Simulation summary

| Compound | Space group | Case | Theory | Remark | Result |
|---|---|---|---|---|---|
| Al<sub>2</sub>Ga<sub>2</sub>N<sub>3</sub>As | P1 | neutral Al-on-As antisite (next to 1 Al and 3 Ga), 32 atoms/cell | SCAN+rVV10 | - | DOS within ~0.4 eV of E<sub>F</sub> 0.103 states/eV per atom |
| Ti<sub>3</sub>WO<sub>8</sub> | Immm | neutral Ti monovacancy (site 2 of 2), 36 atoms/cell | r2SCAN | - | mean outward relaxation of the nearest neighbours around the defect 0.127 Å; greatest distance moved by any host atom 0.182 Å |
| InRbP | C2/m | - | RS-DDH | - | calculated maximum gap around the Fermi energy 1.298 eV; calculated E<sub>LUMO</sub> − E<sub>HOMO</sub> 1.298 eV |
| AlInZr<sub>6</sub> | Pm-3 | substitutional Mo impurity at the Zr site, substituted fraction x = 1/24 | PBEsol | - | lattice constant a 5.503 Å; avg. dopant–NN distance (14 neighbors) 3.149 Å; change in cell volume per atom -1.273 % |
| pyrite-type PbO<sub>2</sub>(110) surface | - | 7.6 Å thin film | SG4 | - | E<sub>vac</sub> − E<sub>CBM</sub> 6.62 eV |
| Fe5NiB6 | Amm2 | neutral Fe vacancy (site 2 of 3), 36-atom cell, from the pure elements | MACE-MPA-0 (machine-learned potential) | - | formation energy 1.49 eV |
| CdAg<sub>2</sub>SiS<sub>4</sub> | Pmn2<sub>1</sub> | substitutional Hf impurity at the Cd site, substituted fraction x = 1/4 | LDA | doubtful: it includes the strain energy of another functional's geometry | energy of substitution 0.30 eV |
| Ga<sub>3</sub>InPAs<sub>3</sub>(11-20) surface | R3m | 10.1 Å thin film | HSEsol+SOC | - | calculated direct gap E<sub>g</sub>,dir 1.584 eV |